r2SCAN meta-GGA gives the (114) tetragonal Mn3Co4Sn surface in #139 an E_surf of 2.01 J/m².
r2SCAN+rVV10 gives the (021) monoclinic ScAl7N8 surface in #8 an E_surf of 2.32 J/m².
r2SCAN meta-GGA gives the (111) surface of Ca2CdZnS4 in I-42m an E_surf of 0.52 J/m².
r2SCAN meta-GGA gives the (001) surface of WRh in Pmma an E_surf of 2.38 J/m².
r2SCAN meta-GGA gives the (201) monoclinic Hf3ZrN2 surface in #6 an E_surf of 2.02 J/m².
r2SCAN meta-GGA predicts that the (110) surface of Ag2MgSiTeSe3 in Cm has an E_surf of 0.32 J/m².
r2SCAN+rVV10 gives the (210) surface of Sr2ZnS3 in Pnma an E_surf of 0.65 J/m².
r2SCAN+rVV10 gives the (001) surface of SrZnBi2 in Cmcm an E_surf of 0.40 J/m².
r2SCAN+rVV10 predicts that the (211) tetragonal TlSe surface has an E_surf of 0.39 J/m².
r2SCAN meta-GGA gives the (113) tetragonal VFe6Ge surface in #123 an E_surf of 2.19 J/m².
r2SCAN meta-GGA predicts that the (11-21) hexagonal NaRh6As4 surface in #187 has an E_surf of 1.37 J/m².
r2SCAN+rVV10 predicts that the (110) surface of Be2Ge2As3P in C2 has an E_surf of 1.19 J/m².
r2SCAN meta-GGA gives the (01-18) CuPt-type InGaP2 surface an E_surf of 0.75 J/m².
r2SCAN meta-GGA predicts that the (101) tetragonal Sc4Ni4Ge7 surface in #139 (no spin) has an E_surf of 1.34 J/m².
r2SCAN meta-GGA gives the (11-2) surface of Y5Pt2O12 in C2/m an E_surf of 1.08 J/m².
r2SCAN+rVV10 gives the (001) orthorhombic SrGa2Se2S2 surface in #70 an E_surf of 0.58 J/m².